{"formula": "Mo3Si(110) surface reaction SiH3Cl* → SiH2Cl* + H* (Si-terminated slab, 8.9 at./nm² of preadsorbed Si)", "case": "1.35 nm² of surface per periodic cell", "xc": "optB88-vdW//rev-vdW-DF2", "remark": "the same calculation in rev-vdW-DF2 missed its lab check on clean surfaces' barriers; it binds differently on the clean surface", "E_TS(covered) − E_TS(clean), both relative to the gas phase [eV]": 1.33}